First-principles data

MgZn₂Sb₃ (space group P2₁/c)
functional: DFT-r2SCAN
cell volume per atom: 27 A^3/atom

Nb₂B₂C (space group R-3m), spin-orbit: if heavy
functional: anisotropic Eliashberg theory in r2SCAN
anisotropic Eliashberg Tc with the r2SCAN functional (incl. SOC correction, if any): 12.0 K